Calculated properties

monoclinic Ta2Se (space group #12) was studied in r²SCAN, where its density equals 13.20 g/cm³, its energy above competing phases equals 47 meV/atom, its cohesive energy equals 6.63 eV/atom and its states at Fermi level equals 0.50 per eV per atom. Within r2SCAN+U, Cu3CdSi4O12 (space group Im-3) is found to have a density of 6.02 g/cm³ and an energy above competing phases of 188 meV/atom.